Within PBEsol, Si: the Si(001) surface with 2 F and 1 O added, structure 8afe67 is found to have an energy relative to the initial configuration of -3.72 eV.